Computed values

Task: estimate the PET-MAD-S 1.6 (machine-learned potential) result for TaRu$_3$Al$_2$ (space group P4/mmm, no. 123).
Answer: elastic stiffness c44 101.1 GPa, ν (Hill average) 0.259, speed of sound (longitudinal, polycrystalline) 5.914 km s⁻¹, polycrystalline shear wave velocity 3.374 km s⁻¹ and Debye temperature from elastic constants 460.9 K

Q: What does r2SCAN give for Ca$_2$CdAsSb (space group Cmc2$_1$, no. 36)?
A: The density is 4.622 g/cm^3, the mean nearest-neighbor separation is 2.847 Å, the cell parameter a is 4.436 Å, the lattice constant b is 16.57 Å, the c lattice constant is 7.610 Å and the mean Cd-site bond distance (CN = 4) is 2.815 Å.

Q: What does HSE06 give for NbGaF$_6$ (space group P312, no. 149)?
A: The calculated minimum vertical band gap is 4.281 eV.

Task: estimate the r2SCAN result for CaWS$_4$ (space group I4$_1$/a, no. 88).
Answer: mean atomic volume 24.4 Å^3/atom